First-principles data

[rev-vdW-DF2] breakdown of CH3N(C)CH2CN(CH)CH3 already adsorbed on cobalt (0001) into CH3N(C)CH2CNCH3* and CH*: N-C distance in the transition state (breaking bond) = 1.84 Å, magnitude of the transition state's imaginary frequency (rigid slab) = 469 cm-1, net Bader charge on the adsorbate in the transition state = -1.11 e, zero-point correction to the forward barrier = -0.06 eV